| Crystal | System | Theory | Remark | Thermodynamic threshold (T = 0 K) [eV] |
|---|---|---|---|---|
| the gas-phase ion-pair formation e⁻ + MoOF → MoF⁺ + O⁻ + e⁻ | - | PBE0-D3(BJ)//ωB97X-D3(BJ) | not checked against measurements | 12.91 |
| WBr4 + Cl⁺ + 2e⁻ channel in the electron ionization of gas-phase WClBr4 | - | B2GP-PLYP-D3(BJ)//ωB97X-D3(BJ) | not checked against measurements | 15.71 |
| dissociative electron attachment to gas-phase SnH3(CF3) yielding H⁻ and SnH2(CF3) | - | ωB97M-V//ωB97X-D3(BJ) | not checked against measurements | 2.46 |
| gas-phase dissociative ionization e⁻ + ZnEt(SiMe3) → Zn(SiMe3)⁺ + C2H5 + 2 e⁻ | - | PBE0-D3(BJ)//ωB97X-D3(BJ) | not checked against measurements | 8.48 |
| gas-phase dissociative electron attachment e⁻ + AlMe2Br → AlMeBr + CH3⁻ | - | ωB97M-V//ωB97X-D3(BJ) | not checked against measurements | 3.55 |
| gas-phase dissociative ionization e⁻ + Rh(acac)(C4H6) → Rh(acac)⁺ + 1,3-C4H6 + 2 e⁻ | acac: acetylacetonato, ligand: butadiene | B2GP-PLYP-D3(BJ)//ωB97X-D3(BJ) | not checked against measurements | 10.42 |
| dissociative electron attachment to gas-phase BOI yielding O⁻ and BI | - | r2SCAN-D4//ωB97X-D3(BJ) | not checked against measurements | 7.14 |
| Cl⁻ formation from gaseous CoCl2(AsH3) by electron-induced ion-pair dissociation, leaving CoCl(AsH3)⁺ | - | ωB97M-V//ωB97X-D3(BJ) | not checked against measurements | 7.56 |
| gas-phase dissociative electron attachment e⁻ + tBuOH → CH3C(CH2)(CH3)OH + H⁻ | parent molecule: tert-butanol | PBE0-D3(BJ)//ωB97X-D3(BJ) | not checked against measurements | 3.61 |
| dissociative electron attachment to gas-phase AsFCl2 yielding Cl⁻ and AsFCl | - | r2SCAN-D4//ωB97X-D3(BJ) | not checked against measurements | -0.23 |
| gas-phase dissociative ionization e⁻ + tBu-amd → CH3C(N)NC(CH3)3⁺ (rearranged) + tBu + 2 e⁻ | parent molecule: the neutral radical of the N,N'-di-tert-butylacetamidinato ligand | ωB97M-V//ωB97X-D3(BJ) | not checked against measurements | 8.57 |
| gas-phase dissociative electron attachment e⁻ + TaCl3(OiPr) → TaCl3 + OiPr⁻ | - | PBE0-D3(BJ)//ωB97X-D3(BJ) | not checked against measurements; a ground state's spin is unsure | 2.95 |
| the gas-phase dissociative ionization e⁻ + TeOBr2 → TeOBr + Br⁺ + 2 e⁻ | - | r2SCAN-D4//ωB97X-D3(BJ) | not checked against measurements | 13.96 |
| gas-phase electron-impact dissociative ionization AsCl + e⁻ → As⁺ + Cl + 2e⁻ | - | B2GP-PLYP-D3(BJ)//ωB97X-D3(BJ) | not checked against measurements; an atom's spin-orbit lowering may be too small | 12.76 |
| the gas-phase dissociative ionization e⁻ + IrCp(cod) → IrCp⁺ + cod + 2 e⁻ | cod: 1,5-cyclooctadiene | B2GP-PLYP-D3(BJ)//ωB97X-D3(BJ) | not checked against measurements | 12.01 |
| the gas-phase dissociative ionization e⁻ + GeH3(NMe2) → GeH2(NMe2)⁺ + H + 2 e⁻ | - | r2SCAN-D4//ωB97X-D3(BJ) | not checked against measurements | 9.74 |